First-principles data

* Fm-3m PbS(110) on Pnma CaTiO3(100): r²SCAN+rVV10 with HSE06 band edges valence offset (film less substrate) 2.87 eV, conduction offset (film less substrate) -0.617 eV
* α-GaF3(01-12)/orthorhombic Ca2Ge(001) heterostructure: r²SCAN+rVV10 with HSE06 band edges valence offset (film less substrate) -7.39 eV, conduction offset (film less substrate) -0.318 eV